DFT results

Calculations on an O atom (bonded to 2 In, 1 Ga and 1 Zn; to 2 In and 1 Zn without the defect; 2.61 Å from the defect) at interstitial H (charge -1; as H on metal; nearest metals Zn at 1.7 Å, In at 1.8 Å, Ga at 2.8 Å, In at 3.3 Å and In at 3.4 Å) in amorphous In-Ga-Zn-O (In:Ga:Zn = 4:1:1) with LAK on r2SCAN geometries (remark: such values missed their lab check; a learned potential made the glass; usually not the lowest form at this charge) yield a quadrupole coupling C_Q of ¹⁷O of 1.06 MHz.
With LAK on r2SCAN geometries, we obtain for an O atom (bonded to 3 In and 1 Zn; 2.97 Å from the defect) at an O vacancy with one H 4.2 Å away (charge +1; as H on metal; the missing O was bonded to 3 In and 1 Zn; the metals nearest to the vacant site are In at 2.0 Å, In at 2.3 Å, In at 2.5 Å, Zn at 2.6 Å and Zn at 2.6 Å) in amorphous In-Zn oxide (In:Zn = 1:1) (remark: such values missed their lab check; a learned potential made the glass) a quadrupole coupling C_Q of ¹⁷O of 1.35 MHz.
Calculations on an O atom (bonded to 1 In and 3 Ga at 1.83 to 2.62 Å) in amorphous In-Ga oxide (In:Ga = 1:5) (defect-free, quenched sample 5) with r²SCAN (remark: such values missed their lab check; a learned potential made the glass) yield a quadrupole coupling C_Q of ¹⁷O of 4.05 MHz and a field-gradient asymmetry η of 0.74.
With HSE06 on r2SCAN geometries, we obtain for an O atom (bonded to 4 Zn; 3.44 Å from the defect) at interstitial H (charge -1; as a hydroxyl; nearest metals Zn at 2.4 Å, Zn at 2.5 Å, Zn at 2.7 Å, Zn at 2.8 Å and Zn at 2.8 Å) in non-crystalline In-Zn oxide of metal composition In:Zn = 1:5 (remark: such values missed their lab check; a learned potential made the glass; it may ionize in a larger cell; metals trap two of the electrons, and in HSE06 such forms are almost never as stable as charge +1) a quadrupole coupling C_Q of ¹⁷O of -1.41 MHz.
Calculations on an O atom (bonded to 1 In and 2 Ga; 3.96 Å from the defect) at an O vacancy (charge 0; the missing O was bonded to 3 In and 1 Ga; nearest metals In at 1.7 Å, In at 2.0 Å, In at 2.4 Å, Ga at 2.4 Å and Ga at 3.4 Å) in non-crystalline In-Ga oxide of metal composition In:Ga = 1:1 with HSE06 on r2SCAN geometries (remark: such values missed their lab check; a learned potential made the glass; the sign means little, as η is near 1) yield a quadrupole coupling C_Q of ¹⁷O of -4.20 MHz.
Calculations on an O atom (bonded to 1 In, 1 Ga and 1 Zn at 1.84 to 2.08 Å) in amorphous In-Ga-Zn-O (In:Ga:Zn = 2:3:1) (quenched structure 4, no defects) with HSE06 on r2SCAN geometries (remark: such values missed their lab check; a learned potential made the glass) yield a quadrupole coupling C_Q of ¹⁷O of 3.93 MHz.
Calculations on an O atom (bonded to 1 In and 2 Ga at 1.81 to 2.08 Å) in amorphous In-Ga-Zn-O (In:Ga:Zn = 1:2:1) (quenched structure 6, no defects) with r²SCAN (remark: such values missed their lab check; a learned potential made the glass) yield a quadrupole coupling C_Q of ¹⁷O of 4.85 MHz and a field-gradient asymmetry η of 0.18.
Calculations on an O atom (bonded to 2 In and 1 Ga; 2.70 Å from the defect) at interstitial H (charge -1; as a hydroxyl; nearest metals Ga at 2.4 Å, Ga at 2.5 Å, Ga at 2.7 Å, Ga at 2.8 Å and In at 3.2 Å) in amorphous In-Ga oxide (In:Ga = 1:2) with HSE06 on r2SCAN geometries (remark: such values missed their lab check; a learned potential made the glass; it may ionize in a larger cell; metals trap two of the electrons, and in HSE06 such forms are almost never as stable as charge +1) yield a quadrupole coupling C_Q of ¹⁷O of 4.76 MHz.
Calculations on an O atom (bonded to 4 Zn at 1.83 to 2.13 Å) in non-crystalline In-Zn oxide of metal composition In:Zn = 1:2 (quenched structure 6, no defects) with HSE06 on r2SCAN geometries (remark: such values missed their lab check; a learned potential made the glass) yield a quadrupole coupling C_Q of ¹⁷O of 2.34 MHz.
With HSE06 on r2SCAN geometries, we obtain for an O atom (bonded to 2 Ga and 1 Zn at 1.83 to 1.98 Å) (the lower in coupling of 2 such) in non-crystalline Ga-Zn oxide of metal composition Ga:Zn = 2:1 (quenched structure 8, no defects) (remark: such values missed their lab check; a learned potential made the glass; the sign means little, as η is near 1) a quadrupole coupling C_Q of ¹⁷O of -5.85 MHz.
With HSE06 on r2SCAN geometries, we obtain for an O atom (bonded to 1 Ga and 2 Zn at 1.80 to 1.96 Å) (the lower in coupling of 2 such) in amorphous Ga-Zn oxide (Ga:Zn = 1:1) (defect-free, quenched sample 7) (remark: such values missed their lab check; a learned potential made the glass; the sign means little, as η is near 1) a quadrupole coupling C_Q of ¹⁷O of 4.37 MHz.
Calculations on an O atom (bonded to 1 Ga and 2 Zn; 3.21 Å from the defect) at an O vacancy holding one H (charge +1; as H on metal; the missing O was bonded to 2 Ga and 1 Zn; nearest metals Ga at 1.8 Å, Ga at 2.2 Å, Zn at 2.4 Å, Ga at 2.9 Å and Ga at 3.1 Å) in amorphous Ga-Zn oxide (Ga:Zn = 5:1) with LAK on r2SCAN geometries (remark: such values missed their lab check; a learned potential made the glass) yield a quadrupole coupling C_Q of ¹⁷O of 4.50 MHz.
Calculations on an O atom (bonded to 3 In; 3.26 Å from the defect) at interstitial H (charge -1; as H on metal; nearest metals In at 1.8 Å, In at 1.9 Å, Zn at 2.7 Å, Zn at 3.4 Å and In at 3.4 Å) in amorphous In-Ga-Zn-O (In:Ga:Zn = 5:1:3) with HSE06 on r2SCAN geometries (remark: such values missed their lab check; a learned potential made the glass; usually not the lowest form at this charge; includes a lasting rearrangement of the glass) yield a quadrupole coupling C_Q of ¹⁷O of 5.30 MHz.
With r²SCAN, we obtain for an O atom (bonded to 2 In and 2 Zn; 3.15 Å from the defect) at interstitial H (charge -1; as H on metal; nearest metals In at 1.8 Å, In at 1.9 Å, Zn at 2.6 Å, In at 3.2 Å and Zn at 3.5 Å) in non-crystalline In-Zn oxide of metal composition In:Zn = 2:1 (remark: such values missed their lab check; a learned potential made the glass; usually not the lowest form at this charge; the sign means little, as η is near 1) a quadrupole coupling C_Q of ¹⁷O of 1.41 MHz and a field-gradient asymmetry η of 0.94.
With r²SCAN, we obtain for an O atom (bonded to 3 In and 1 Ga; 3.88 Å from the defect) at interstitial H (charge -1; as a hydroxyl; nearest metals In at 2.4 Å, Ga at 2.5 Å, In at 2.8 Å, In at 2.8 Å and In at 3.2 Å) in amorphous In-Ga-Zn-O (In:Ga:Zn = 2:1:1) (remark: such values missed their lab check; a learned potential made the glass; it may ionize in a larger cell; metals trap two of the electrons, and in HSE06 such forms are almost never as stable as charge +1; includes a lasting rearrangement of the glass; the sign means little, as η is near 1) a quadrupole coupling C_Q of ¹⁷O of 2.22 MHz and a field-gradient asymmetry η of 0.98.
Calculations on an O atom (bonded to 4 In; to 4 In and 1 Ga without the defect; 2.70 Å from the defect) at an O vacancy holding one H (charge +1; as H on metal; the missing O was bonded to 1 In and 2 Ga; nearest metals Ga at 1.9 Å, Ga at 2.5 Å, In at 2.6 Å, In at 2.9 Å and Ga at 3.6 Å) in amorphous In-Ga oxide (In:Ga = 2:1) with LAK on r2SCAN geometries (remark: such values missed their lab check; a learned potential made the glass) yield a quadrupole coupling C_Q of ¹⁷O of 2.09 MHz.
Calculations on an O atom (bonded to 3 In and 1 Ga; 2.88 Å from the defect) at an O vacancy holding two H (charge 0; as two H on metals; the missing O was bonded to 3 In and 1 Zn; nearest metals In at 2.0 Å, In at 2.1 Å, Zn at 2.5 Å, In at 2.6 Å and Zn at 3.2 Å) in amorphous In-Ga-Zn oxide (In:Ga:Zn = 2:1:3) with r²SCAN (remark: such values missed their lab check; a learned potential made the glass) yield a quadrupole coupling C_Q of ¹⁷O of 3.46 MHz and a field-gradient asymmetry η of 0.59.
With HSE06 on r2SCAN geometries, we obtain for an O atom (bonded to 3 In; 2.61 Å from the defect) at interstitial H (charge +1; as a hydroxyl; nearest metals In at 2.4 Å, In at 2.6 Å, Zn at 2.8 Å, In at 2.8 Å and In at 2.8 Å) in non-crystalline In-Zn oxide of metal composition In:Zn = 5:1 (remark: such values missed their lab check; a learned potential made the glass) a quadrupole coupling C_Q of ¹⁷O of 5.18 MHz.
Calculations on an O atom (bonded to 4 In; 3.20 Å from the defect) at an O vacancy holding two H (charge +2; as one H on metal and a hydroxyl; the missing O was bonded to 4 In; nearest metals In at 2.1 Å, In at 2.1 Å, In at 2.4 Å, In at 2.6 Å and In at 3.5 Å) in amorphous In$_2$O$_3$ (a-In$_2$O$_3$) with LAK on r2SCAN geometries (remark: such values missed their lab check; a learned potential made the glass) yield a quadrupole coupling C_Q of ¹⁷O of -2.32 MHz.
With r²SCAN, we obtain for an O atom (bonded to 2 Ga and 1 Zn; 2.26 Å from the defect) at interstitial H (charge +1; as a hydroxyl; nearest metals Ga at 2.4 Å, Ga at 2.6 Å, In at 2.6 Å, Zn at 2.8 Å and In at 3.3 Å) in amorphous In-Ga-Zn-O (In:Ga:Zn = 1:4:1) (remark: such values missed their lab check; a learned potential made the glass; includes a lasting rearrangement of the glass) a quadrupole coupling C_Q of ¹⁷O of 3.67 MHz and a field-gradient asymmetry η of 0.72.
With LAK on r2SCAN geometries, we obtain for an O atom (bonded to 1 In, 1 Ga and 2 Zn; 3.55 Å from the defect) at an O vacancy holding two H (charge 0; as two H on metals; the missing O was bonded to 2 In, 1 Ga and 1 Zn; nearest metals Zn at 1.7 Å, Ga at 2.0 Å, In at 2.8 Å, In at 2.8 Å and In at 3.2 Å) in amorphous In-Ga-Zn-O (In:Ga:Zn = 3:2:1) (remark: such values missed their lab check; a learned potential made the glass; includes a lasting rearrangement of the glass) a quadrupole coupling C_Q of ¹⁷O of -2.22 MHz.
With r²SCAN, we obtain for an O atom (bonded to 1 In, 1 Ga and 1 Zn; 3.26 Å from the defect) at interstitial H (charge +1; as a hydroxyl; nearest metals Zn at 2.3 Å, In at 2.6 Å, Ga at 2.8 Å, Zn at 2.9 Å and Ga at 2.9 Å) in amorphous In-Ga-Zn-O (In:Ga:Zn = 1:3:2) (remark: such values missed their lab check; a learned potential made the glass; includes a lasting rearrangement of the glass) a quadrupole coupling C_Q of ¹⁷O of 4.11 MHz and a field-gradient asymmetry η of 0.48.
With HSE06 on r2SCAN geometries, we obtain for an O atom (bonded to 2 In and 2 Zn; 2.77 Å from the defect) at an O vacancy (charge +2; the missing O was bonded to 1 In and 4 Zn; nearest metals Zn at 2.0 Å, Zn at 2.1 Å, Zn at 2.3 Å, In at 2.4 Å and Zn at 3.0 Å) in non-crystalline In-Zn oxide of metal composition In:Zn = 1:3 (remark: such values missed their lab check; a learned potential made the glass; includes a lasting rearrangement of the glass) a quadrupole coupling C_Q of ¹⁷O of 2.90 MHz.
Calculations on an O atom (bonded to 3 Ga; 2.84 Å from the defect) at an O vacancy with one H 2.4 Å away (charge -1; as H on metal; the missing O was bonded to 4 Ga; the metals nearest to the vacant site are Ga at 1.2 Å, Ga at 1.5 Å, Ga at 3.2 Å, Ga at 3.4 Å and Ga at 3.4 Å) in amorphous Ga2O3 with LAK on r2SCAN geometries (remark: such values missed their lab check; a learned potential made the glass; metals trap two of the electrons) yield a quadrupole coupling C_Q of ¹⁷O of 5.42 MHz.